First-principles data

Formula; Symmetry; System; Theory; r2SCAN BTE mode-averaged phonon linewidth normalized by frequency at 300 K [%]; Fractional contribution of intermode tunnelling to κph at T = 300 K from the phonon Boltzmann equation in r2SCAN [%]
monoclinic Y₅GaSe₅; C2/m; temperature: 300; Boltzmann equation in r2SCAN; 0.67; 2.45